First-principles data

Calculations on the reaction Ru(PhEt)(Et-chd) → Ru(PhEt)* + Et-chd (Ru(PhEt)(Et-chd) = (1-ethyl-1,4-cyclohexadiene)(ethylbenzene)ruthenium) on bare amorphous HfO2 (1.19 nm² cell) with optB88-vdW//r2SCAN+rVV10 (remark: not checked against measurements; one patch of a glass that a learned potential made) yield a reaction energy with the products still adsorbed, referenced to the separated reactants of -1.54 eV, a reaction energy from the separated reactants to the separated products of -0.48 eV and an energy of desorption of the volatile product of 1.07 eV.